Calculations on LuBrI$_2$ in P2$_1$/m, monoclinic (-0.75% biaxial strain in the (010) plane) with r²SCAN0 yield a calculated band-gap energy of 4.43 eV.
Calculations on MgYCu3Ag in R3m with PBEsol yield a C$_{33}$ of 169.0 GPa, a C$_{44}$ of 41.88 GPa, a Poisson's ratio (Voigt–Reuss–Hill average) of 0.306, an aggregate compressional wave velocity V$_P$ of 4.805 km/s, an aggregate shear-wave velocity V$_S$ of 2.542 km/s and a Debye temperature from elastic constants of 334.6 K.
Calculations on SiSe$_2$ in C222, orthorhombic with HSE06+D3(BJ) yield a calculated smallest valence-to-conduction band gap at the same k-point of 1.923 eV.
With r2SCAN, we obtain for NaBaLaBr6 in P3 a ΔE$_f$ of -2.39 eV per atom.
Calculations on HfTiPdCu in P4mm, tetragonal with MS2 yield an electronic density of states near the Fermi level (within about 0.2 eV) of 0.547 states/eV per atom and an average Fermi velocity of 3.801 10⁵ m/s.
With PBEsol, we obtain for HfZrMn$_2$Fe$_2$P$_4$ in C222, orthorhombic an incompressibility of 222 GPa.
Calculations on Ga2S2Se in I41md with LC-ωPBE yield a mean atomic volume of 24.2 Å3/atom.
Calculations on YLuO$_3$ in R32, rhombohedral with r2SCAN yield a lowest zone-center optical phonon frequency (negative if imaginary) of 133.2 cm-1, a κ$_l$,avg (300 K) of 10.68 W/m-K, a κ$_{ph}$(300 K) perpendicular to the c axis of 10.93 W/m-K, a c-axis phonon thermal conductivity κ$_{ph}$ at room temperature of 10.17 W/m-K and an average κ$_L$ at room temperature (isotopically pure) of 10.68 W/m-K.
With HISS, we obtain for CaIn$_2$SnO$_6$ in R3, rhombohedral (at 3 GPa) a calculated band-gap energy of 4.63 eV.
With HSE06, we obtain for AuAlS$_2$ in P3m1, trigonal a calculated smallest valence-to-conduction band gap at the same k-point of 2.421 eV and a directional harmonic mean hole mass ⟨1/m$_h$*⟩⁻¹ of 0.542 m₀.
With EAM (force field), we obtain for L12 CoPd$_3$ a mean atomic volume of 14.0 Å3/atom.
With PET-OMat-S (machine-learned potential), we obtain for Lu2O2Te in P-3m1 a lowest zone-center optical phonon frequency (negative if imaginary) of 97.63 cm-1.